Calculated properties

Cs2ReCl6 in Fm-3m, no. 225; GW (G0W0 from r2SCAN); median energy of optical transitions 12.04 eV